Simulation summary

At the r2SCAN+rVV10 on rev-vdW-DF2 geometries level, lone Re atom on a substrate-free pristine 1H-TaS2 single layer (remark: this method missed its lab check; a second code binds it more weakly; noisy, as this method makes the sheet falsely magnetic) shows a maximum binding energy over all sites, relative to the free atom (positive = bound) of 5.55 eV and an ETS − E_free atom for penetration through the sheet of -2.58 eV.